Simulation summary

Q: What does non-SCC DFTB+LJ (tight binding) give for h-BN in P63/mmc (-0.5% biaxial strain in the (0001) plane) (remark: doubtful)?
A: The hole mass (harmonic mean over directions) is 0.931 m_e.